First-principles data

When gaseous Si(CH2CH3)4 is calculated with ωB97X-D3(BJ), the μ is 0.00 D. We ran PBE0-D3(BJ) on gaseous CH2CCHNH2 and found that its molecular dipole moment is 1.33 D, its highest occupied molecular orbital (HOMO) level is -6.06 eV, its calculated E_LUMO − E_HOMO is 5.68 eV, its zero-point energy (ZPE) is 193.4 kJ mol⁻¹ and its Sm° (T = 298 K) is 292 J/(mol K). We ran ωB97X-D3(BJ) on gaseous Hf(SiCl3)I3 and found that its μ is 0.79 D. We ran ωB97M-V without VV10//ωB97X-D3(BJ) on gaseous BMe3(thf) (name: trimethyl(tetrahydrofuran)boron) and found that its dipole moment μ is 4.63 D. When gaseous Zr(CH3NCH2)(N(CH3)2)3 is calculated with ωB97X-D3(BJ), the μ is 0.55 D. We ran ωB97X-D3(BJ) on gaseous Ti(NH2)Br3 and found that its μ is 3.05 D. We ran ωB97X-D3(BJ) on gaseous TiH2(CH3)Cl and found that its μ is 1.73 D. When gaseous Mo(CH3O)I3 is calculated with ωB97X-D3(BJ), the μ is 3.10 D. When gaseous GeH3PH2 is calculated with ωB97X-D3(BJ), the μ is 0.74 D. We ran rev-vdW-DF2 on gaseous C12H24B2O4 (SMILES CC1(C)OB(B2OC(C)(C)C(C)(C)O2)OC1(C)C) (from the crystal structure (P21/c, Z = 2, primitive cell), disordered in reality, modelled as ordered) and found that its μ is 0.00 D, its average length of the B–O bonds is 1.381 angstrom and its mean B-B bond length is 1.700 Å. We ran ωB97X-D3(BJ) on gaseous PtH(GeH3)Cl2(CO) (remark: a species has a lower, rearranged form) and found that its μ is 5.98 D. We ran ωB97X-D3(BJ) on gaseous Cu(SiHCl2)(dmap) (dmap: 1-dimethylamino-2-propoxide) and found that its μ is 4.91 D. We ran ωB97X-D3(BJ) on gaseous MoH(NHSiH2NHSiH3)Cp2 and found that its μ is 4.22 D. We ran rev-vdW-DF2 on gaseous Cr(C10H12O2)(CO)3 (C10H12O2 has SMILES CC1(c2ccccc2)OCCO1) (from the crystal with space group P-1, Z = 2 per primitive cell) and found that its μ is 5.03 D, its lowest harmonic wavenumber is 27 cm⁻¹ and its average length of the Cr–C bonds is 2.083 angstrom. We ran rev-vdW-DF2 on gaseous Pb(C4H10NS)2 (C4H10NS has SMILES CN(C)CC[S-]) (from the crystalline phase in P212121 with Z_prim = 4) and found that its μ is 2.36 D, its lowest harmonic wavenumber is 40 cm⁻¹, its average length of the Pb–S bonds is 2.642 angstrom and its average length of the Pb–N bonds is 2.722 angstrom. We ran ωB97X-D3(BJ) on gaseous RhH(Me-amd)(CH3O)(CO)2 (Me-amd: N,N'-dimethylacetamidinate) (remark: a species has a lower, rearranged form) and found that its μ is 1.60 D. When gaseous TaO(OH)(OtBu)2 (name: bis(tert-butoxo)(hydroxo)oxotantalum) is calculated with ωB97M-V without VV10//ωB97X-D3(BJ), the dipole moment μ is 1.03 D. We ran rev-vdW-DF2 on gaseous Fe(C13H12O) (C13H12O has SMILES [O-]C(CC[c-]1cccc1)=C1C=CC=C1) (from the crystal with space group P21/c, Z = 4 per primitive cell) and found that its μ is 3.70 D and its average length of the Fe–C bonds is 2.032 angstrom. When gaseous quintet NiH(SiCl3)Cl2 is calculated with ωB97X-D3(BJ) (remark: a species has a lower, rearranged form; a species has a lower isomer; a species is a high-lying quintet, not what would really form), the μ is 1.04 D. When gaseous SnClI3 is calculated with ωB97X-D3(BJ), the μ is 1.19 D. We ran ωB97X-D3(BJ) on gaseous Cu(CH3O)(vtms) (vtms: vinyltrimethylsilane, SiC5H12) and found that its μ is 4.97 D. We ran ωB97M-V without VV10//ωB97X-D3(BJ) on gaseous Te(NEt2)(OH) (name: (diethylamido)(hydroxo)tellurium) and found that its dipole moment μ is 1.77 D. When gaseous Ir(SiH2Cl)(acac)(cod)Cl (acac: acetylacetonate, cod: 1,5-cyclooctadiene) is calculated with ωB97X-D3(BJ), the μ is 5.44 D. When gaseous La(hmds)(C5Me5)2 (from the crystal with space group P-3, Z = 6 per primitive cell) is calculated with rev-vdW-DF2, the μ is 1.35 D, the average length of the La–N bonds is 2.381 angstrom and the average length of the La–C bonds is 2.854 angstrom. When gaseous Cr(C7H5F3)(CO)3 (C7H5F3 has SMILES FC(F)(F)c1ccccc1) (from the crystal with space group P21/c, Z = 4 per primitive cell) is calculated with rev-vdW-DF2 (remark: a free molecule wasn't fully relaxed), the μ is 5.42 D and the average length of the Cr–C bonds is 2.079 angstrom.